TaTi2Mo3Al2 [C2, no. 5] / DFT-HSE06 / density of states within about 0.2 eV of the Fermi level 0.655 states/eV per atom